Computed values

Q: What does RPBE//rev-vdW-DF2 give for the dissociation of adsorbed SiH2I2 into adsorbed SiHI2 and H on the Si-terminated C54-TiSi2(111) surface precovered with 4.4 CH3CH(CH3)O/nm² (periodic surface cell of 1.36 square nanometres) (remark: the layer has a lower arrangement that the search missed; the surface itself rearranges; counts from the reactant's rearranged layer; the top may be too high, as its layer is in a higher form than the reactant's; the search may have missed a lower arrangement of the layer)?
A: The transition-state energy referenced to the vapor-phase reactant is 3.75 eV.

Task: estimate the HISS result for Zr on Si's site near the interface of Hf0.5Zr0.5O2/SiO2 on Si(001) (0.8 Å into the amorphous SiO2 from interface 3, the second interface of SiO2 with Hf0.5Zr0.5O2, at a site bonded to 4 O, Fermi level at the VBM of Si, against hcp Zr and Si) (remark: one site in one model; a hybrid's energy for a metal is a doubtful reference; not checked against measurements).
Answer: formation energy, charge state 0 -0.28 eV

Task: estimate the r2SCAN meta-GGA result for interstitial Cl in tetragonal PbTiO3 [P4mm] (remark: the guest may have taken a host atom's site; this charge state isn't settled).
Answer: Q_Bader(Cl), q = +3 -0.59 e

Task: estimate the r2SCAN+rVV10 result for the band of the C-C stretch of CH3 bonded to C (mixed with the N-C stretch of CH2 bonded to C and N; 3 modes per cell) at the reacting site after the step Hf(NEtMe)4 → Hf(NEtMe)3* + NEtMe* on dehydroxylated α-quartz SiO2(0001) with a siloxane-bridge termination (slab model with a cell area of 1.4 nm²) (remark: such values missed their lab check in r2SCAN+rVV10; the product may have lower forms).
Answer: ω_harm (lowest mode of the band) 882 cm-1 and highest harmonic frequency in the band 893 cm-1

Task: estimate the rev-vdW-DF2 on r2SCAN+rVV10 geometries result for the reaction Si-Si + HBr → Si-Br + H-Si of one molecule with one Si-Si bond in amorphous SiOₓ with x = 1.75 (modelled as Si40O70) (at one 2.3 Å bond picked for a low product, with the attacked Si bonded to 3 O and 1 Si, and the leaving Si to 3 O and 1 Si at angles of 110°, 110° and 111° to the bond) (remark: not checked against measurements; the glass is a bond-switching model).
Answer: energy of the unreacted molecule adjacent to the bond vs. the isolated molecule and guest-free glass 1.15 eV

Task: estimate the HSE06 on r2SCAN geometries result for an O atom (of a hydroxyl; neighbours Ga at 1.93 Å (which has 4 O), In at 2.21 Å (5 O); H at 0.974 Å; 0.97 Å from the defect) at interstitial H (charge +1; as a hydroxyl; nearest metals Ga at 2.4 Å, Ga at 2.6 Å, In at 2.6 Å, Zn at 2.8 Å and In at 3.3 Å) in amorphous In-Ga-Zn oxide (In:Ga:Zn = 1:4:1) (remark: such values missed their lab check; a learned potential made the glass; includes a lasting rearrangement of the glass).
Answer: C_Q(¹⁷O) 7.50 MHz and EFG tensor asymmetry 0.60

Q: What does r2SCAN meta-GGA give for an O vacancy near the interface of amorphous SiO2 on β-Ga2O3(-201) (1.0 Å into the β-Ga2O3 from interface 1, at a site bonded to 3 Ga + 1 Si) (remark: one site in one model; not converged with the cell's size; the same calculation in HSE06 missed its lab check)?
A: The thermodynamic transition level ε(+2/0) relative to the β-Ga2O3 VBM is 2.79 eV.

Task: estimate the r2SCAN molecular dynamics result for the recoil ejection of Br from the surface of initially bare Cu(110), then modified (added Br: 8.4 per nm²) (kick along the outward normal to the Br atom, which has 2 Br-Cu bonds to the surface and is outermost, 0.72 nm² cell at 0 K, one trajectory after a recoil of 3.423 eV) (remark: may be off, as the trajectory didn't conserve energy well).
Answer: normal kinetic energy of the Br atom at 21.04 fs 2.92 eV, normal kinetic energy of the Br atom at 38.76 fs 2.32 eV, normal kinetic energy of the Br atom at 63.13 fs 1.68 eV, normal kinetic energy of the Br atom at 86.88 fs 1.24 eV, normal kinetic energy of the Br atom at 120.6 fs 0.84 eV and normal kinetic energy of the Br atom at 156.47 fs 0.64 eV

Task: estimate the r2SCAN+rVV10 result for a free-standing (011) film of 8 cation layers cut from antipolar orthorhombic (Pbca) HfO2 (indexed on a 10.0 × 5.2 × 5.0 Å cell, with 6 H2O taken up on each face per 72 Å² cell) (remark: not checked against measurements).
Answer: average bond distance in metal layer 1 counting inward from the surface (mean of top and bottom) 2.114 Å, average bond distance in metal layer 2 counting inward from the surface (mean of top and bottom) 2.133 Å, average bond distance in metal layer 3 counting inward from the surface (mean of top and bottom) 2.131 Å and average bond distance in metal layer 4 counting inward from the surface (mean of top and bottom) 2.133 Å

Q: What does harmonic transition-state theory on optB88-vdW//rev-vdW-DF2 give for the dissociation of acac* to CH3CCHC(CH3)O* + O* on the NiAl(100) surface with Al termination (acac: acetylacetonate) (remark: the same calculation in rev-vdW-DF2 missed its lab check on barriers)?
A: The lg(k_fwd/s⁻¹) at 200 °C is 11.3, the lg(k_fwd/s⁻¹) at 300 °C is 11.6, the lg(k_fwd/s⁻¹) at 400 °C is 11.8 and the log10 of the site-normalized backward rate constant in s⁻¹ at unit coverages, 300 °C is 1.5.

Q: What does HSE06 ΔSCF give for an N atom (bonded to 2 Si at 1.73 to 1.74 Å and 1 Ga at 1.88 Å; 2.9 Å from the defect's centre; 1.1 Å into the amorphous Si3N4 from the interface at the Ga face (0001) of GaN) at an N dangling bond (backed by two Si and one Ga) (charge -1; 1.3 Å into the amorphous Si3N4 from the interface at the Ga face (0001) of GaN) in a stack of Si3N4 on the polar faces of GaN (remark: atoms' shifts narrowly missed their lab check; one small model of the interface; includes this model's interface dipole)?
A: The N 1s CLS vs. the mean BE in the defect-free GaN interior is -1.04 eV.

Q: What does r2SCAN ΔSCF on r2SCAN+rVV10 geometries give for a Cl atom (bonded to Si, and to W of the surface; one of 3 alike) of intact adsorbed SiCl4 on bare W(110) surface (surface coverage 0.88 nm⁻²) (remark: not checked against measurements; at best metastable, as a reacted form is lower)?
A: The Cl 2p3/2 BE shift (after adding the work function of the surface without adsorbates, reference: Cl attached to Si in SiCl4 vapor) is -1.04 eV, the Cl 2p3/2 BE shift, initial-state part (adsorbate-free surface WF added, reference: Cl bonded to Si in gas-phase SiCl4) is 1.70 eV and the Cl 2p3/2 BE shift due to final-state effects, referenced to Cl bound to Si in SiCl4 vapor (WF of the adsorbate-free surface added to the BE) is -2.74 eV.

Q: What does rev-vdW-DF2 give for MoO2I2 on Mo(110) with 14.3 preadsorbed Al atoms per nm² (periodic surface cell of 1.12 square nanometres) (remark: it may split as it lands)?
A: The q_ads (Bader) is -4.09 e, the work function change upon adsorption, ΔΦ is 0.00 eV and the harmonic ν_max of the adsorbate is 542 cm-1.

Q: What does ωB97M-V//ωB97X-D3(BJ) give for the gas-phase ligand-exchange reaction PtH(CH3)(CO)2 + SiH4 → PtH2(CO)2 + SiH3CH3 (remark: not checked against measurements)?
A: The heat of reaction ΔH at 298 K is -51.5 kJ mol⁻¹, the Gibbs free energy change for the reaction at 100 °C and 1 bar is -54.9 kJ mol⁻¹, the Gibbs free energy change for the reaction at 200 °C and 1 bar is -56.3 kJ mol⁻¹, the Gibbs free energy change for the reaction at 300 °C and 1 bar is -57.9 kJ mol⁻¹ and the Gibbs free energy change for the reaction at 400 °C and 1 bar is -59.6 kJ mol⁻¹.

Task: estimate the harmonic transition-state theory on optB88-vdW//rev-vdW-DF2 result for COOH* → CO2* + H* on Ru(10-15) precovered with 8.9 CO/nm² (periodic surface cell of 1.35 square nanometres) (remark: the same calculation in rev-vdW-DF2 missed its lab check on clean surfaces' barriers; the layer rearranges into a higher form than its reference, and a lower one may exist; the search may have missed a lower arrangement of the layer).
Answer: lg(k_fwd/s⁻¹) at 200 °C 2.1, lg(k_fwd/s⁻¹) at 300 °C 4.0, lg(k_fwd/s⁻¹) at 400 °C 5.3 and log10 of the site-normalized backward rate constant in s⁻¹ at unit coverages, 300 °C 2.7

Q: What does ωB97X-D3(BJ) give for the gas-phase insertion SiH(CH3)3 + GeH2 → CH3Si(CH3)2GeH3?
A: The reaction entropy ΔSr (298 K, 1 bar) is -149.3 J/(mol K) and the reaction zero-point energy change ΔE_ZPE is 11.6 kJ mol⁻¹.

Task: estimate the HSE06 ΔSCF on r2SCAN+rVV10 geometries result for a surface O atom (bonded to 3 Zr, and to Zr of the adsorbate; 1.9 Å below the adsorbate-free surface's top heavy atom) beside the adsorbed product of the step O-H* + (O)2Zr(NMe2)2* → (O)3Zr(NMe2)* + HNMe2 (earlier: Zr(NMe2)4 binds at O-H and loses NMe2 as HNMe2, then the grafted group loses NMe2 as HNMe2 to another O-H) on hydroxylated monoclinic ZrO2(-111), with 4.5 bridging OH per nm² (coverage 0.75 per nm²) (remark: its lab check passed, but had no case like this; the product may have lower forms).
Answer: O 1s binding energy (referenced to the vacuum level of the adsorbate-free surface, calibrated to one measured line) 534.09 eV and O 1s core-level shift with respect to the substrate line -0.54 eV

Task: estimate the HSE06+D3(BJ)//r2SCAN+rVV10 result for a 4-atom Fe cluster on the bare GaAs(110) surface (putative global minimum, unreacted with the surface) (remark: the same calculation in r2SCAN+rVV10 missed its lab check; an atom lies within the surface; rests on an intact structure that is metastable against reacting with the surface).
Answer: Eb/n relative to isolated adatoms (positive = attractive) 0.49 eV, binding energy per atom relative to free atoms (positive = bound) 2.45 eV and ΔE of fission into supported clusters of size 2 and 2 0.98 eV

Task: estimate the rev-vdW-DF2 result for the band of the skeletal bend at Si bonded to Cl, two O and Si (mixed with the symmetric Si-Cl stretch of Cl bonded to Si; one mode per cell) at the reacting site after the step O-Si(SiCl3)Cl2* + H2O → O-Si(SiCl3)Cl(OH)* + HCl (earlier: Si2Cl6 binds at O-H and loses Cl as HCl; SiCl3 = trichlorosilyl) on OH-terminated amorphous InGaZnO4 (6.9 OH nm⁻²) (slab model with a cell area of 1.2 nm²) (remark: such values missed their lab check in r2SCAN+rVV10; one small patch, and a learned potential made the glass; the product may have lower forms).
Answer: harmonic vibrational wavenumber ν̃ 401 cm-1

Q: What does r2SCAN meta-GGA give for a Zn atom (bonded to 4 O; 3.55 Å from the defect) at interstitial H (charge -1; as H on metal; nearest metals In at 1.9 Å, In at 2.0 Å, In at 3.0 Å, Zn at 3.5 Å and Zn at 3.6 Å) in amorphous In-Ga-Zn oxide (In:Ga:Zn = 2:1:3) (remark: such values missed their lab check; a learned potential made the glass; usually not the lowest form at this charge; includes a lasting rearrangement of the glass)?
A: The ⁶⁷Zn NQCC (C_Q) is -18.9 MHz and the EFG tensor asymmetry is 0.67.

Q: What does HSE06-D3(BJ)//r2SCAN+rVV10 give for the etch step (*Ge)(*GeF)GeF2 + HF(g) → (*Ge)GeF3 + *GeHF (HF breaking the Ge-Ge chain bond; once the site has reacted with 1 F2) on Ge(110), with one F on each top Ge atom (1.36 nm² cell) (remark: its k-points omit Γ, so the gap may be too wide)?
A: The calculated HOMO–LUMO gap of the thin slab before the step, including surface states is 2.37 eV, the slab HOMO energy vs. vacuum before the reaction step is -7.92 eV, the vacuum-referenced lowest unoccupied eigenvalue of the slab prior to the step is -5.55 eV, the calculated thin-slab band gap including surface states at the transition state is 1.55 eV and the calculated E_gap (thin slab, incl. surface states, products adsorbed) is 2.37 eV.

Q: What does HSE06 hybrid DFT give for Hg on Si's site in 4H-SiC [P63mc] (4H polytype, charge 0, spin 1, on the hexagonal site of Si, about Cs symmetry, nucleus: Hg with 4 C at 2.12 to 2.21 Å, part of the defect, 2.21 Å from the atom with the most spin)?
A: The integrated spin magnetization in the atom's Voronoi volume is 0.208 electrons, the l = 0 projected spin population in the atom's PAW sphere is -0.022 electrons, the p contribution to the site's PAW-sphere spin magnetisation is 0.145 electrons and the d-orbital spin population in the atom's PAW sphere is 0.088 electrons.

Q: What does LAK on r2SCAN geometries give for an O atom (bonded to 3 In; 3.40 Å from the defect) at an O vacancy (charge +2; the missing O was bonded to 3 In and 1 Ga; nearest metals In at 2.3 Å, Ga at 2.4 Å, In at 2.6 Å, In at 2.8 Å and In at 3.8 Å) in amorphous In-Ga oxide (In:Ga = 1:1) (remark: such values missed their lab check; a learned potential made the glass)?
A: The C_Q(¹⁷O) is 3.57 MHz.

Q: What does DD-r2SCAN give for the (S(O)–V(Ga)) defect complex in beta-gallium sesquioxide [C2/m] (with the Ga site 4-coordinated by O (⟨d⟩ = 1.84 Å) and the O site 3-coordinated by Ga (⟨d⟩ = 1.87 Å), net spin moment 0 μ_B at q = +3, 1 μ_B at q = +2) (remark: it has rearranged away from the named sites; the same atoms are lower as another defect; one charge is never the lowest (negative U))?
A: The configuration coordinate displacement ΔQ for the +3/+2 transition is 5.80 amu^½ Å and the ΔR_max between charge states +3 and +2 is 0.61 Å.

Task: estimate the PW6B95-D3(BJ)//ωB97X-D3(BJ) result for the reactant complex of the gas-phase reaction Hf(CH3O)3Cp + SiH(OSiH3)3 → HfH(CH3O)3 + Si(OSiH3)3(cyclo[CHCHCHCHCH]) (singlet; second reactant: a molecular model of a hydride; surface modeled: silica) (remark: not checked against measurements).
Answer: enthalpy change from the free reactants at 298 K -57.3 kJ mol⁻¹

Task: estimate the BEEF-vdW on rev-vdW-DF2 geometries result for an ordered monolayer of the thiol C7H8S (R-SH → RS* + ½ H2, R = benzyl) on bare TiN(100) (3.74 molecules per nm², 1 per cell) (remark: this kind of calculation missed its lab check; such changes were mostly too negative).
Answer: ΔΦ 1.03 eV

Q: What does RPBE give for a single Fe adatom on bare CoSi2(111), ending in a Si-Co-Si trilayer (not reacted with the substrate) (remark: the same calculation in r2SCAN+rVV10 missed its lab check)?
A: The atomic binding energy to the surface, referenced to the atom in vacuum (positive if bound) is 4.83 eV.

Q: What does LAK on r2SCAN geometries give for a Zn atom (bonded to 4 O; to 5 O without the defect; 2.79 Å from the defect) at interstitial H (charge +1; as a hydroxyl; nearest metals Zn at 2.4 Å, Zn at 2.4 Å, Zn at 2.5 Å, Zn at 2.6 Å and Zn at 2.8 Å) in amorphous Ga-Zn oxide (Ga:Zn = 1:5) (remark: such values missed their lab check; a learned potential made the glass; includes a lasting rearrangement of the glass)?
A: The ⁶⁷Zn NQCC (C_Q) is 27.8 MHz.

Task: estimate the PBE0-D3(BJ)/SMD//B3LYP-D4 result for Si–O bond cleavage in Si(GeH3)3-OH (a cluster model of SiGe) by HF2⁻ in aqueous solution (1 M etchant, 3 more waters treated explicitly, associative channel) (remark: this method missed its lab check).
Answer: ΔGRC relative to isolated reactants (T = 25 °C) 18.5 kJ mol⁻¹, free energy of TS1 with respect to the isolated reactants at 25 °C (Si–F formation with 2 H transfers) 56.8 kJ mol⁻¹, Gibbs free energy of the intermediate (adduct) relative to the separated reactants at 25 °C 46.5 kJ mol⁻¹ and free energy of the product complex with respect to the isolated reactants at 25 °C 18.1 kJ mol⁻¹

Q: What does r2SCAN meta-GGA give for Ni-site B in amorphous Ni55W45 (sample mean, one value per site) (remark: not checked against measurements; a learned potential made the glass)?
A: The substitution energy with bulk B and bulk Ni as reference states is -0.02 eV.

Q: What does r2SCAN on HSE06 geometries give for the (V(O)–V(O)) defect complex in tetragonal zirconium(IV) silicate [I4_1/amd] (charge -3, spin 1/2, about C1 symmetry, nucleus: O with 1 Si at 1.70 Å and 2 Zr at 2.10 to 2.20 Å, 3.8 Å from the atom with the most spin) (remark: the sign means little, as η is near 1)?
A: The e²qQ/h for ¹⁷O is -2.36 MHz.

Task: estimate the r2SCAN meta-GGA result for the point defect Te(O) in α-aluminum(III) oxide [R-3c] (total spin moment of 0 μB in the +2 charge state and 1 μB in the +1 charge state).
Answer: configuration coordinate displacement ΔQ for the +2/+1 transition 2.54 amu^½ Å and ΔR_max between charge states +2 and +1 0.24 Å